GGA-PBE predicts that the (110) surface plane of tetragonal TiNiCu (I4mm) (4.4 Å film) has a surface energy of 1.7 J/m^2.

LDA gives the (110) surface plane of orthorhombic TiMoSi4 (F222) (8.1 Å film) a surface energy of 2.7 J/m^2.

LDA gives the (110) surface plane of cubic ScPdZnAl (F-43m) (4.5 Å film) (remark: doubtful: it includes the strain energy of another functional's geometry) a surface energy of 1.7 J/m^2.

PET-MAD-S 1.6 (machine-learned potential) gives the (100) surface plane of orthorhombic Nb2VN3 (Pmn2_1) (7.3 Å film) a surface energy of 3.2 J/m^2.

GGA-PBE predicts that the (001) surface plane of hübnerite (manganese tungstate) (10.0 Å film) (remark: doubtful: it includes the strain energy of another functional's geometry) has a surface energy of 1.0 J/m^2.

PBE+D3 gives the (010) surface plane of monoclinic Si4C3Ge (Cm) (8.1 Å film) (remark: doubtful: it includes the strain energy of another functional's geometry) a surface energy of 1.1 J/m^2.

PET-OMAD-S (machine-learned potential) gives the (10-10) surface plane of hexagonal ScCuSi (P-62m) (11.0 Å film) a surface energy of 1.9 J/m^2.

SCAN gives the (010) surface plane of orthorhombic In2GaPSb2 (Imm2) (13.3 Å film) (remark: doubtful: it includes the strain energy of another functional's geometry) a surface energy of 0.5 J/m^2.